First-principles data

Pb3Sc2O5F2 [I4/mmm] / r2SCAN (remark: doubtful: it includes the strain energy of another functional's geometry) / formation energy -2.60 eV/atom
rock-salt CsBr [Fm-3m] / PBEsol / bulk modulus 13 GPa; vs measured: CsBr (B2 (CsCl-type), Pm-3m): bulk modulus = 15.7 GPa
Os2P2NCl [Pc], -2.25% uniaxial strain along [010] / SevenNet-l3i5 (machine-learned potential) / volume 14.5 Å³/atom
Ga3Al3As2Sb4 [Cm], -2.4% biaxial strain in the (100) plane, other dimensions held / PBE / hole mass (harmonic mean over directions) 0.171 m_e